AgAu<sub>3</sub>Y<sub>2</sub> [P4mm]; DFT (r2SCAN); ħω_p (intraband, unscreened) 4.51 eV; smallest principal Drude plasma energy ħω_p 4.32 eV; lowest plasmon energy 10.86 eV; plasmonic figure of merit −ε′/ε″ at 633 nm 0.15; solar energy absorption of an opaque layer 47 %; light transmittance τ<sub>v</sub> of a 10 nm layer 30 %
Al<sub>2</sub>O<sub>3</sub> (alumina) [C2/c]; DFT (r2SCAN); electron effective mass m<sub>e</sub>* at 7° to [10−1] 0.40 m_0; effective electron mass m*<sub>e</sub> (⊥ to that direction) 0.41 m_0